## SnS-type GeS monolayer, at +2% strain along the armchair axis with the other axis held, in a form that is relaxed from a start with the two planes slid opposite ways, and the metals close together between the chalcogens, on the polar form's lattice
DFT-r2SCAN results
remark: not checked against measurements
total energy minus that of the polar form: 87.88 meV per 4-atom cell